First-principles data

reaction Ni(tmeda)Cl2* → Ni(CH3N(CH3)CH2CHN(CH3)CH3)Cl2* + H* on Al/Ni-terminated NiAl(110) precovered with 3.0 CH3CH(CH2)CH3 per nm², 1.64 nm² cell, tmeda: tetramethylethylenediamine
functional: harmonic transition-state theory on r²SCAN+rVV10//rev-vdW-DF2
remark: the same calculation in rev-vdW-DF2 missed its lab check on clean surfaces' barriers; the layer rearranges into a higher form than its reference, and a lower one may exist; may be too fast, as any rise to the separated fragments isn't counted; may be bound too weakly, as this method favours another spin
log10(k1/s⁻¹), forward step, T = 200 °C: -13.2
log10(k1/s⁻¹), forward step, T = 300 °C: -8.7
log10(k1/s⁻¹), forward step, T = 400 °C: -5.6
common logarithm of the reaction probability per surface collision from the gas phase at 300 °C, layer blocking not included: -18.4